Calculated properties

| Crystal | Symmetry | Method | Surface energy [J/m2] |
|---|---|---|---|
| (10-3) Ti2Se3S3 surface | Pm, no. 6 | DFT-r2SCAN | 0.1 |